First-principles data

r2SCAN+rVV10 predicts that wurtzite AlN with Ga on 12.5% of the cation sites and La on 12.5% of the cation sites (stress-free, one quasi-random Al36Ga6La6N48 cell) (remark: this method missed its lab check) has an in-plane optical dielectric constant (perpendicular to c) of 5.10 and a high-frequency relative permittivity ε∞ along c of 5.22.
B3LYP-D4/C-PCM with no outer waters gives the dication [Cu(N2H4)(H2O)5]²⁺ in water (octahedral, doublet, ligand bound by 1 amine N; ligand, in any protonation state: hydrazine) a maximum harmonic vibrational wavenumber of 3841 cm⁻¹.
CCSD(T)//PBE0-D3(BJ) predicts that the gas-phase reaction AlH2(iPr-amd) → AlH2(CH3) + CH3CH(CH3)NC(CH3)NCHCH3 (iPr-amd: N,N'-diisopropylacetamidinate) (remark: the same calculation in ωB97M-V missed its lab check on main-group barriers; the saddle lies below the separated products; a bond opens before this saddle, over an unknown barrier) has a single-step activation enthalpy at 298 K of 228.6 kJ/mol.
ωB97M-V/C-PCM//B3LYP-D4 gives aq. Br2 oxidation of In(OH)2(H2O)-NH2 (In-N bond, InN cluster model) (stepwise oxidation mechanism, 3 additional explicit waters, etchant concentration 1 mol/L) (remark: this method missed its lab check; no saddle was found, so a constrained structure stands in for it; in ωB97M-V/SMD it lies below a neighboring minimum, so is no barrier from that side; includes the metal's uptake of water; the metal may hold too few waters) a free energy of the second transition state (Br–Br bond breaking) with respect to the isolated reactants at 25 °C of -18.7 kJ/mol.
r2SCAN on r2SCAN+rVV10 geometries predicts that a surface Ir atom (bonded to O and 9 Ir, and to C of the adsorbate; 1.0 Å below the adsorbate-free surface's top heavy atom) beside the adsorbed product of the step Pt(MeCp)Me3 → C9H15Pt* + H* (Pt(MeCp)Me3 dissociates at a C-H bond of the ring's methyl) on Ir(111), with a quarter layer of O in fcc hollows (2×2) (coverage 0.98 per nm²) (remark: the product may have lower forms) has a Bader atomic charge q(Ir) in the electronic ground state of 0.33 e and a Bader atomic charge q(Ir) in the core-hole final state, hole charge counted of 0.15 e.
HSE06+rVV10 on r2SCAN+rVV10 geometries predicts that one Cs adatom on free-standing graphene containing a V3 triple vacancy (remark: the same calculation in r2SCAN+rVV10 missed its lab check) has an E_ads at the most favorable site, referenced to the isolated atom, positive for binding of 3.04 eV, a transition-state energy relative to the isolated atom, for passage through the sheet of 3.03 eV, an energy change from an adatom on the pristine sheet to the most stable site of -1.39 eV and an ETS for penetration vs. adatom on the pristine sheet of 4.69 eV.
HSE06 on r2SCAN geometries predicts that a Zn atom (bonded to 5 O at 2.02 to 2.22 Å) in amorphous In-Ga-Zn-O (In:Ga:Zn = 1:3:2) (pristine, quenched model 7) (remark: such values missed their lab check; a learned potential made the glass) has a C_Q (e²qQ/h) of ⁶⁷Zn of 9.3 MHz.
r²SCAN gives decohesion between adjacent (110) planes in AlIr in #221 (cleaved between atomic layers 2.12 Å apart, each surface terminated by both Ir and Al) a dangling-bond density of the as-cut surface of 63.2 per nm² and a P-wave modulus perpendicular to the plane of 428 GPa.
r²SCAN gives an O atom (bonded to 1 In, 1 Ga and 2 Zn; 3.78 Å from the defect) at interstitial H (charge -1; as a hydroxyl; nearest metals Ga at 2.4 Å, Zn at 2.6 Å, In at 2.8 Å, In at 2.9 Å and Ga at 3.2 Å) in amorphous In-Ga-Zn oxide (In:Ga:Zn = 1:4:1) (remark: not checked against measurements; a learned potential made the glass; metals trap two of the electrons, and in HSE06 such forms are almost never as stable as charge +1; without the cell's charged background, about 0.2 eV higher per unit of positive charge; with the core hole its sign may differ) an initial-state O 1s core-level shift (CLS) from the mean O binding energy in the defect-free film of 0.45 eV and a change in the atom's initial-state O 1s binding energy on introducing the defect of 0.10 eV.
r²SCAN gives the Hf_Al defect in alpha-Al2O3 (lowest-energy structure taken separately for each charge) (remark: not checked against measurements) a relaxation volume for q = +1, EF at the VBM of 10.3 Å³, an Ω_rel for q = +1 with EF at the conduction-band minimum of 18.2 Å³, a dΔE_f/dε for (001) in-plane biaxial strain (positive in tension), q = +1, εF = 0 at the VBM of -204 meV/% and a strain coefficient of the formation energy for uniaxial stress along [100], tension positive, charge state q = +1, EF = VBM of -72 meV/%.
RPBE at r2SCAN's lattice gives As on Si's site next to interstitial C in diamond cubic Si in Fd-3m (charge +1, C1 symmetry, local vibrational mode: the highest of 2) a harmonic mode frequency ω (64-site supercell, Brillouin zone sampled at one point) of 977 cm⁻¹.
ωB97M-V//r2SCAN+rVV10 gives RuCpEt(CO)2 adsorbed on diamond(100)-(2×1), with one H on each dimer atom (not dissociated, surface concentration 0.99E14 cm-2) (remark: not checked against measurements) a binding energy to the surface (negative if bound) of -0.73 eV.
RPBE at r2SCAN's lattice gives the H_i defect in bixbyite In2O3 in #206 (charge +1, C1 symmetry, local vibrational mode: the 2nd highest of 4, a bend or wag of H across its bond to O) a harmonic frequency of 1018 cm⁻¹.
HSE06 (relaxed in HSE06) gives a V_O+2H complex in a-InGaZnO (In:Ga:Zn = 5:1:6) (site mean) (remark: a learned potential made the glass; not checked against measurements) a reaction energy (eV/H) for vacancy filling from gaseous H2, empty q = 0, filled q = 0, Fermi level pinned at the CBM, negative = favorable of 0.24 eV and a reaction energy (eV/H) for vacancy filling from gaseous H2, empty q = +2, filled q = 0, Fermi level pinned at the CBM, negative = favorable of 0.33 eV.
ωB97X-D3(BJ) gives gaseous GeMe3(SiH3)⁺ (doublet, cation of: trimethyl(silyl)germane) a zero point energy (ZPE) of 3.646 eV.
rev-vdW-DF2//r2SCAN+rVV10 gives the reaction O-[C4H12NSi]* + WCl5 → O-WCl4* + [C4H12NSi]Cl at a full inhibitor layer of bis(dimethylamino)dimethylsilane (bound by SiMe2(NMe2)2 + H* → SiC4H12N* + C2H7N; 2.1 per nm²) on a-SiO2 with a surface OH coverage of 4.1 per nm² (1.45 nm² periodic slab model) (remark: not checked against measurements; one patch of a glass that a learned potential made; the slab has a lower form) a ΔE‡ relative to the separated reactants of 1.94 eV, an activation energy Ea referenced to the adsorbed state of 2.89 eV, a reaction energy from the separated reactants to the adsorbed products of 0.39 eV and a net reaction energy with reactants and products at infinite separation of 0.24 eV.
transition-state theory on optB88-vdW//r2SCAN+rVV10 gives the reaction MoCl5 → MoCl4* + Cl* at a full inhibitor layer of 1-hexyne (bound by BuCCH → C6H9* + ½ H2; 5.6 per nm²) on clean TiN(100) surface (surface cell area 1.78 nm², p = 10 Pa) (remark: not checked against measurements; from a constrained structure, not a true saddle; the adsorbed precursor is ionized, so this holds only at about one per cell; the inhibitors move aside, over an unknown barrier; the rate leaves out the wait in a deeper state, so may be far too fast; the top may be a constrained point on the way into the layer; with estimated vibrations) a log10 of the net rate per site in s⁻¹ at 250 °C, for this reaction in the absence of competing ones of -1.5, a log10 of the net rate per site in s⁻¹ at 400 °C, for this reaction in the absence of competing ones of -1.3 and a log10 of the net rate per site in s⁻¹ at 550 °C, for this reaction in the absence of competing ones of -1.2.
transition-state theory on r2SCAN+rVV10 gives a single Cu adatom on a 1.5% biaxially stretched Cu(100) surface (remark: not checked against measurements) a single-path hopping rate in the most favourable direction at 25 °C of 29 s⁻¹, a single-path hopping rate in the most favourable direction at 100 °C of 5000 s⁻¹, a single-path hopping rate in the most favourable direction at 250 °C of 1.8e+06 s⁻¹ and a single-path hopping rate in the most favourable direction at 400 °C of 4.5e+07 s⁻¹.
ωB97M-V//ωB97X-D3(BJ) predicts that gaseous CoCp(C2H4) (name: (cyclopentadienyl)(ethylene)cobalt) has a positive-ion energy change on relaxing from the neutral's geometry of -0.61 eV.
r²SCAN gives a Si dangling bond (backed by three Si) with added H near the interface of HfO2/SiO2 on Si(001) (model 2) (0.8 Å inside the Si from interface 1, where its top (001) surface meets SiO2) (remark: one site in one model; a lower structure may be missing; the same calculation in HSE06 missed its lab check) a hydrogen binding energy (positive when bound, relative to the free atom) for a charge-conserving reaction at q = 0 of 3.46 eV, an Eb vs. free H atom (EF = EV of Si, positive if bound) of 3.46 eV, a dissociation energy to release a free H atom with the Fermi level at midgap of Si (positive if bound) of 3.46 eV and an energy required to remove H as a free atom with EF at the bottom of the Si conduction band of 3.26 eV.
PBEsol with a finer k-mesh on r2SCAN+rVV10 geometries predicts that a shorted capacitor of polar (Pca21) ZrO2 (001) between IrAl(110) electrodes (8 cation planes thick, CsCl-type IrAl strained to fit the film, abrupt single-domain model, polarization counted from cubic fluorite) (remark: the same calculation in r2SCAN+rVV10 missed its lab check; sensitive to the k-mesh; includes any change in the interface's bonding) has an electron barrier change ΔΦn upon polarization switching (away from the electrode minus toward it) of -0.04 eV.
RPBE on rescaled r2SCAN geometries gives the bound F–vacancy pair, with the vacancy on the Al site, in AlRu in #221 (F coordination: 2 Al + 2 Ru, one Ru shifted from Ru site to Al site, includes vacancy creation, F source: HF (H2 evolved), reference for removed Al: pure element) (remark: not checked against measurements) a heat of solution without zero-point correction of 4.60 eV and an energy of dissolution (r2SCAN ZPVE included) of 4.53 eV.
ωB97M-V//ωB97X-D3(BJ) predicts that Se–NH2 bond cleavage in gas-phase Se(NH2) (remark: not checked against measurements) has a BDE(0 K) of 2.75 eV.
ωB97M-V//ωB97X-D3(BJ) gives the gas-phase dissociation EtSH → CH3CH2S + H (parent molecule: ethanethiol) (remark: not checked against measurements) a BDE(0 K) of 3.67 eV.